According to DFT-HSE06, ruthenium in an interstitial position (Ru(i)) in CaF2 (Fm-3m) has a r_min(Ru–F), charge state q = +4 of 2.01 Å, a r_min(Ru–F), charge state q = +3 of 2.02 Å, a r_min(Ru–F), charge state q = +2 of 2.08 Å, a r_min(Ru–F), charge state q = +1 of 2.36 Å, a r_min(Ru–F), charge state q = 0 of 2.39 Å and a r_min(Ru–F), charge state q = -1 of 2.06 Å.
According to DD-RSH-CAM, ruthenium in an interstitial position (Ru(i)) in alpha-AlF3 has a r_min(Ru–F), charge state q = +2 of 2.01 Å, a r_min(Ru–F), charge state q = +1 of 2.27 Å, a r_min(Ru–F), charge state q = -1 of 2.06 Å, a r_min(Ru–F), charge state q = -2 of 2.02 Å and a r_min(Ru–F), charge state q = -4 of 2.12 Å.